First-principles data

Cu4 Ni1 Pt3 (space group #71) was studied in DFT-r2SCAN, where its resistivity times mean free path along worst axis equals 21.9 ×10⁻¹⁶ Ω m².